Computed values

When Ba2IrO4 (I41/acd, No. 142) is calculated with DFT-r2SCAN, the sizes of spin moments (with spin-orbit coupling, Ir) is 0.30 μB.
We ran DFT-r2SCAN on Ba3MgIrO6 (R-3c) and found that its sizes of spin moments (with spin-orbit coupling, Ir) is 0.16 μB and its net spin moment (with spin-orbit coupling) is 0.32 μB per formula unit.